DFT results

Compound; System; Functional; Remark; Thermochemical threshold energy at 0 K [eV]
e + SiOI → I + SiO+ + 2e (dissociative ionization, gas phase); -; ωB97M-V//ωB97X-D3(BJ); not checked against measurements; 11.85
electron-induced loss of a singly charged bromine cation from gas-phase ZrBr3 leaving neutral ZrBr2 and 2 free electrons; -; r2SCAN-D4//ωB97X-D3(BJ); not checked against measurements; 16.43
e + PHCl → Cl + PH+ + 2e (dissociative ionization, gas phase); -; ωB97M-V//ωB97X-D3(BJ); not checked against measurements; 13.37
reaction SnF4(CO)(g) + e⁻ → SnF4⁺(g) + CO(g) + 2e⁻; -; PBE0-D3(BJ)//ωB97X-D3(BJ); not checked against measurements; 14.10
gas-phase dissociative electron attachment e⁻ + SiMe2(NH2)2 → SiMe(NH2)2⁻ + CH3; -; ωB97M-V//ωB97X-D3(BJ); not checked against measurements; 3.21
gas-phase dissociative electron attachment e⁻ + BEt3 → BEt2 + C2H5⁻; -; r2SCAN-D4//ωB97X-D3(BJ); not checked against measurements; 4.33
gas-phase DEA channel Sn(NH2)3 + e⁻ → Sn(NH2)2⁻ + NH2; -; CCSD(T)//ωB97X-D3(BJ); not checked against measurements; 1.10
P(O)H⁻ formation by electron attachment to gas-phase PO2H with loss of a neutral oxygen atom; -; ωB97M-V//ωB97X-D3(BJ); not checked against measurements; 4.73
gas-phase dissociative ionization e⁻ + PGMEA → CH3OCH2C(CH3)OC(O)CH3⁺ + H + 2 e⁻; parent molecule: 1-methoxy-2-propyl acetate; B2GP-PLYP-D3(BJ)//ωB97X-D3(BJ); this method's mean absolute error is over its lab check's limit; 10.23
the gas-phase dissociative ionization e⁻ + Ni(CO)3(NMe3) → Ni(CO)2(NMe3) + CO⁺ + 2 e⁻; -; PBE0-D3(BJ)//ωB97X-D3(BJ); not checked against measurements; 15.13
gas-phase dissociative electron attachment e⁻ + Zr(OiPr) → Zr⁻ + OiPr; -; PBE0-D3(BJ)//ωB97X-D3(BJ); "not checked against measurements; an atom's spin-orbit lowering may be too small"; 4.21
gas-phase ion-pair dissociation e⁻ + NiOF → NiO⁺ + F⁻ + e⁻; -; B2GP-PLYP-D3(BJ)//ωB97X-D3(BJ); not checked against measurements; 10.61